Computed values

PBEsol predicts that ScRbC2S6 in R-3, #148 has an enthalpy of formation of -0.46 eV atom⁻¹.

PBEsol predicts that Ca2PdNiZn in Imm2 (+1.5% biaxial strain in the (001) plane) has a minimum optical phonon frequency ω_min at the Γ point (imaginary modes negative) of 99.81 cm⁻¹.

PBEsol predicts that CuCo2W in I4/mmm, #139 has a minimum optical phonon frequency ω_min at the Γ point (imaginary modes negative) of 148.8 cm⁻¹.

r2SCAN gives CuNiTe in F-43m, #216 an electronic density of states near the Fermi level (within about 0.2 eV) of 0.512 states/eV per atom, a Fermi velocity averaged over the Fermi surface of 6.079 10⁵ m/s, an intraband plasma frequency ωp (isotropic average) of 5.650 eV and a direction-averaged ρλ of 9.816 10⁻¹⁶ Ω m².

r2SCAN gives AuPtY2 in P4/mmm, #123 a crystal density of 10.71 g/cm3, a nearest-neighbor distance averaged over all atoms of 3.039 Å, an a-axis lattice constant of 3.525 Å, a unit-cell parameter c of 7.110 Å and an average distance from the Y site to its 14 nearest neighbors of 3.265 Å.

r2SCAN predicts that In2Zn2NiPdNb2 in P-4m2, #115 has an average volume per atom of 16.2 Å3/atom.

r2SCAN gives Ba3B2Sn3O12 in P-62m, #189 (remark: doubtful) a harmonic mean of the directional hole effective masses of 2.293 mₑ.

PBEsol predicts that SrMgPd2Ga in I-4m2 has a basal-plane ρλ of 11.75 10⁻¹⁶ Ω m², a c-axis resistivity scaling figure of merit (ρ0λ) of 17.63 10⁻¹⁶ Ω m², a Hill-averaged Poisson ratio of 0.360, a polycrystalline longitudinal sound velocity of 4.006 km/s, a transverse sound velocity vt of the polycrystalline aggregate of 1.871 km/s and a Debye temperature derived from elastic moduli of 229.5 K.

r2SCAN+SOC predicts that Al3Au4 in I4/mmm, #139 has an electronic density of states near the Fermi level (within about 0.2 eV) of 0.142 states/eV per atom.

PBEsol gives Pd2YSi2 in I4/mmm, #139 (fixed ZrPd2Si2 cell) a nearest-neighbor distance averaged over all atoms of 2.469 Å and an average distance from the Y site to its 16 nearest neighbors of 3.098 Å.

r2SCAN gives Ba2CrSbO6 in Fm-3m (remark: doubtful) a harmonic mean of the directional hole effective masses of 2.692 mₑ.

r2SCAN predicts that MgCaK2As2 in P-4m2, #115 (remark: doubtful) has a harmonic mean of the directional hole effective masses of 1.883 mₑ.

r2SCAN predicts that TaAlB4 in P6/mmm has an average volume per atom of 8.8 Å3/atom.

SOGGA predicts that Zn2CdO3 in P31m, #157 has an average volume per atom of 13.1 Å3/atom.

HSE06 gives In2Ga2NSb3 in P3m1 (+1.2% shear strain between [11-20] and [0001]) an electronic density of states near the Fermi level (within about 0.2 eV) of 0.112 states/eV per atom, an energy difference ΔE with respect to the unstrained lattice of 0.297 meV per atom and a shear stress of 0.297 GPa.

r2SCAN gives ordered Ba0.75Ca0.25Te in Cmmm, #65 ((001)-plane biaxial strain: +1%) a static dielectric constant of 13.1.

LDA gives Zn2SnSe2S2 in C2 a G_VRH of 25.66 GPa, an E_VRH of 64.42 GPa, a highest zone-center phonon frequency of the computed cell of 326.5 cm⁻¹, a formation energy referenced to the I-42m phases of Zn2SnSe4 and Zn2SnS4 of 4.085 meV per atom, a Hill-averaged Poisson ratio of 0.255 and a polycrystalline longitudinal sound velocity of 3.966 km/s.

PET-MAD-S 1.6+D3(BJ) (machine-learned potential) gives Al2GaIn3P6 in P3m1, #156 a minimum optical phonon frequency ω_min at the Γ point (imaginary modes negative) of 38.37 cm⁻¹, a Tr(κL)/3 at 300 K of 28.67 W/(m·K), a 300 K lattice thermal conductivity (LTC) transverse to the c axis of 33.96 W/(m·K), a c-axis lattice thermal conductivity at 300 K of 18.09 W/(m·K) and a directionally averaged lattice thermal conductivity at 300 K without isotope scattering of 28.91 W/(m·K).

QSGW gives ordered NaIn0.5Ga0.5H2 in Amm2, #38 (uniaxial [001] strain of +2.4%) a computed band gap of 2.26 eV.

PBEsol gives Sc2SiGeO7 in Cm, #8 a bulk elastic modulus of 148 GPa.

HSEsol predicts that Mn2AsPSe8 in P-1, #2 has a computed band gap of 0.00 eV.

HSE06 predicts that In2ZrF6 in C2/m (-2% uniaxial strain along [100]) has a computed minimum direct band gap of 3.846 eV.

WC predicts that BaCaSn2O6 in Imm2 has a computed minimum direct band gap of 1.821 eV.

PBEsol predicts that ordered Zr1.5Hf0.5N in Amm2, #38 has a minimum optical phonon frequency ω_min at the Γ point (imaginary modes negative) of 41.00 cm⁻¹, an electron-phonon coupling parameter of 0.373 and an electronic mean free path ℓ at 300 K of 6.798 nm.

PBEsol predicts that ordered BeCd0.5Zn0.5Te2 in P3m1, #156 has an average volume per atom of 26.3 Å3/atom.

PET-OMat-S (machine-learned potential) gives In4CdSb4S in R3m, #160 a minimum optical phonon frequency ω_min at the Γ point (imaginary modes negative) of 20.20 cm⁻¹.

PET-OMAD-S (machine-learned potential) predicts that NbZr2C2N in P-3m1, #164 has a G_VRH of 153.5 GPa, an E_VRH of 380.1 GPa, a C11 of 430.0 GPa, a C12 of 135.4 GPa, a C13 of 156.8 GPa and a C33 of 415.7 GPa.

Stillinger-Weber (force field) predicts that ordered Cd0.75Hg0.25Te in R3m, #160 (external pressure of 0.5 GPa) has a minimum optical phonon frequency ω_min at the Γ point (imaginary modes negative) of 31.59 cm⁻¹.

WC gives BaK2S2 in I4/mmm, #139 (remark: doubtful: the cell is unstable against strain in DFT) a C11 of 58.75 GPa, a C12 of 12.30 GPa, a C13 of 11.77 GPa, a C33 of 81.99 GPa and a C44 of -13.14 GPa.

PBEsol predicts that Co2NbSi2 in I4/mmm has an electronic density of states near the Fermi level (within about 0.2 eV) of 0.490 states/eV per atom.

PBEsol+D3(BJ) predicts that Li3AuSe2 in R-3c has an electron effective mass of 0.27 mₑ.

vdW-DF gives ordered Cd0.75Hg0.25S0.75Te0.25 in R3m, #160 (remark: without LO-TO splitting) a top zone-centre optical mode of 253 cm⁻¹.